We ran TASK on a (10-11) slab of trigonal Sr6Pt2Pd (P-31m) (slab thickness = 14.1 Å) and found that its vacuum work function is 2.15 eV.
We ran PBEsol on the (001) surface of TiNb (P4/nmm) (12.9 Å film) and found that its vacuum work function is 3.43 eV.
When a (001) slab of TiNiSi-type YPdAl (slab thickness = 15.3 Å) is calculated with r2SCAN+D3(BJ)-ATM, the vacuum work function is 3.23 eV.
When the (100) surface of Mn2ZrGe2 (I4/mmm) (5.6 Å film) is calculated with HSE06, the vacuum work function is 4.43 eV.
We ran vdW-DF-C09 on a (100) slab of tetragonal IrCuZnGa (I-4m2) (slab thickness = 7.6 Å) and found that its vacuum work function is 4.38 eV.
We ran r2SCAN on a (010) film of Ti4Fe2As3 (~11 Å slab cut parallel to {10-10} of the hexagonal parent structure, with Hf occupying the outermost Ti sites) and found that its vacuum work function is 3.78 eV.
We ran r2SCAN+rVV10 on a (001) slab of monoclinic Rh3Ni2CuAl6 (C2/m) (slab thickness = 6.2 Å) and found that its vacuum work function is 4.96 eV.
When a (11-20) slab of trigonal RuAgCu2 (P3m1) (slab thickness = 8.0 Å) is calculated with LDA (remark: doubtful), the vacuum work function is 4.51 eV.